Formula & Space group & Case & Theory & Remark & Result \\
\hline
the reaction CH3CH2NH2* → CH2CH2NH2* + H* on Co/Si-terminated CoSi2(110) & - & - & optB88-vdW//rev-vdW-DF2 & the same calculation in rev-vdW-DF2 missed its lab check & barrier height from the adsorbed reactant to the transition state 1.08 eV; E$_{TS}$ relative to the gas-phase reactant -0.23 eV \\
β-silicon nitride & P6$_3$/m, hexagonal & Fe$_\text{i}$, q = +2, spin state 2S = 4 & r²SCAN + T-matrix & not checked against measurements; the defect's scattering is probably a little low; a charged defect's resonance can depend on the cell's size; leaves out scattering by the defect's spin or reorientation; this method makes the pure crystal's conductivity far too high; rough, as an atom is too loosely held to be harmonic & lowest frequency of resonant phonon scattering, identified from phase shifts, sharp or broad 1.5 THz \\
HZO & Pc, monoclinic & W$_\text{Hf}$-Al$_\text{Zr}$ complex, polar orthorhombic phase, Hf and Zr in alternate (001) planes, charge +2, spin 1/2, about C1 symmetry, nucleus: Hf with 7 O at 2.00 to 2.31 Å, 2.28 Å from the atom with the most spin & r²SCAN on HSE06 geometries & the isotropic part lacks core polarization & ¹⁷⁷Hf isotropic hyperfine parameter a$_{iso}$ -11.0 MHz; ¹⁷⁷Hf anisotropic hyperfine parameter b (A∥ = a + 2b) -0.36 MHz \\
gaseous Ta(SH)3 & - & name: tris(sulfanyl)tantalum & binary-encounter-Bethe (BEB) theory on G0W0 levels//ωB97X-D3(BJ) & not checked against measurements; a ground state's spin is unsure & total ionisation cross section σ$_{ion}$ for 50 eV electrons 18.2 Å²; total ionisation cross section σ$_{ion}$ for 70 eV electrons 18.3 Å²; total ionisation cross section σ$_{ion}$ for 100 eV electrons 17.0 Å²; total ionisation cross section σ$_{ion}$ for 200 eV electrons 12.7 Å²; total ionisation cross section σ$_{ion}$ for 500 eV electrons 7.11 Å²; total ionisation cross section σ$_{ion}$ for 1000 eV electrons 4.23 Å² \\
antipolar orthorhombic Pbca ZrO$_2$ with a gallium cation fraction of 12.5% and a compensating oxygen-vacancy concentration of 3.12% of O sites & - & coherent with the (111) plane of the polar phase at 0% biaxial strain, in its own most stable orientation, one SQS supercell (Zr$_{28}$Ga$_4$O$_{62}$) & PBEsol & not checked against measurements; the polar phase is strongly distorted & relative energy with respect to the ferroelectric Pca2_1 film 29.8 meV per formula unit \\
the reaction MoCp2Cl2* → MoCp2Cl* + Cl* on Mo(110) precovered with 3.4 C2H5 per nm² & - & 1.75 nm² cell & rev-vdW-DF2 & - & molybdenum-chlorine distance in the activated complex (bond being broken) 3.12 Å; ν‡ (magnitude of the imaginary frequency, fixed slab) 26 1/cm; net Bader charge on the adsorbate in the activated complex -1.75 e; E$_{ZPE}$(TS) − E$_{ZPE}$(IS) 0.00 eV \\
LaAlO$_3$ with an amorphous structure & - & reaction Al-O + H2O → Al-OH + H-O of one molecule with one Al-O bond, for a representative 1.78 Å bond between the Al under attack (bound to 4 O) and the leaving-group O (bound to 2 Al and 1 La, at 114° and 122° to the bond) & r²SCAN on r²SCAN+rVV10 geometries & the same calculation in r2SCAN+rVV10 missed its lab check on reaction energies; a learned potential made the glass; other bonds change too; the search is unsure in glasses with a metal & product-state energy with the free molecule plus empty glass as the zero of energy (negative = more stable) 0.19 eV \\
wurtzite gallium nitride & P6$_3$mc, hexagonal & Mn$_\text{Ga}$-F$_\text{N}$ complex, charge +2, spin 2, about Cs symmetry, nucleus: Ga with 4 N at 1.94 to 1.98 Å, 3.14 Å from the atom with the most spin, mean of 2 alike & DD-PBE0 on HSE06 geometries & the isotropic part lacks core polarization & ⁶⁹Ga isotropic hyperfine coupling 16.3 MHz; ⁶⁹Ga anisotropic hyperfine parameter b (A∥ = a + 2b) 1.24 MHz \\
gaseous In(dmp) & - & name: (3-dimethylaminopropyl)indium & binary-encounter-Bethe (BEB) theory on G0W0 levels//ωB97X-D3(BJ) & not checked against measurements & total ionisation cross section σ$_{ion}$ for 8 eV electrons 0.620 Å²; total ionisation cross section σ$_{ion}$ for 10 eV electrons 1.56 Å²; total ionisation cross section σ$_{ion}$ for 12 eV electrons 2.64 Å²; total ionisation cross section σ$_{ion}$ for 15 eV electrons 5.01 Å²; total ionisation cross section σ$_{ion}$ for 20 eV electrons 9.58 Å²; total ionisation cross section σ$_{ion}$ for 30 eV electrons 16.2 Å² \\
homogeneous gas-phase protolytic reaction between B(CH$_3$)$_3$ and CH$_3$SH producing B(CH$_3$)$_2$(SCH$_3$) and CH$_4$ & - & - & PBE0-D3(BJ)//ωB97X-D3(BJ) & - & ΔH$_{rxn}$ at 298 K -92.0 kJ/mol \\
amorphous indium zinc oxide with an atomic In:Zn ratio of 2:1 & - & O atom (neighbours In at 2.10 Å (which has 5 O), In at 2.15 Å (3 O), In at 2.20 Å (6 O); 3.15 Å from the defect) at an O vacancy (charge 0; the missing O was bonded to 3 In; nearest metals In at 1.6 Å, In at 2.0 Å, In at 2.4 Å, Zn at 3.1 Å and In at 3.5 Å) & LAK ΔSCF on r²SCAN geometries & not checked against measurements; a learned potential made the glass & oxygen 1s core-level binding energy minus its mean value in the film without defects -0.17 eV \\
HCOOH* dissociation to CHOH* + O* on PF$_3$/Ir(111) with 2.9 PF$_3$ species/nm² & - & cell cross-section 1.03 nm^2 & harmonic transition-state theory on r²SCAN+rVV10//rev-vdW-DF2 & the same calculation in rev-vdW-DF2 missed its lab check on clean surfaces' barriers; any barrier to entering the layer is left out & log10(reaction probability per collision from the gas) at 300 °C, site blocking by the layer ignored -5.1 \\
wurtzite ZnO & P63mc & Cu on Zn's site next to S on O's site, charge +2, spin 1/2, about C1 symmetry, nucleus: O with 4 Zn at 1.94 to 1.99 Å, 5.43 Å from the atom with the most spin & PBEsol on HSE06 geometries & - & ¹⁷O Fermi contact term -8.93 MHz; ¹⁷O dipolar hyperfine coupling T (A∥ = a$_{iso}$ + 2T) -3.32 MHz; nuclear quadrupole coupling constant of ¹⁷O -0.80 MHz; local spin population from Voronoi analysis 0.022 electrons \\
the reactant complex of the gas-phase protolysis Pt(acac)2 + H2O2 → Pt(acac)(OOH) + Hacac & - & singlet; Hacac: acetylacetone (enol), acac: acetylacetonate & PBE0-D3(BJ)//ωB97X-D3(BJ) & not checked against measurements & relative enthalpy at 298 K (vs. separated reactants) -32.9 kJ/mol \\
amorphous indium gallium oxide with an atomic In:Ga ratio of 2:1 & - & O atom (bonded to 2 In and 2 Ga; 3.41 Å from the defect) at an O vacancy holding one H (charge -1; as H on metal; the missing O was bonded to 2 In and 1 Ga; nearest metals Ga at 1.9 Å, In at 2.1 Å, In at 2.3 Å, In at 3.2 Å and Ga at 3.3 Å) & HSE06 on r²SCAN geometries & such values missed their lab check; a learned potential made the glass; metals trap two of the electrons, and in HSE06 such forms are almost never as stable as charge +1 & oxygen-17 quadrupolar coupling C_Q -2.92 MHz \\
SiH$_2$I$_2$* → SiH$_2$I* + I* on Si-terminated TaSi$_2$(10-12) with 6.5 I nm⁻² preadsorbed & - & cell cross-section 1.53 nm^2 & rev-vdW-DF2 & not checked against measurements; the surface itself rearranges; an adsorbed state may be short-lived; it may split as it lands; the layer rearranges into a higher form than its reference, and a lower one may exist; the search may have missed a lower arrangement of the layer & reaction energy relative to isolated adsorbed species, without coadsorbate interactions 1.30 eV \\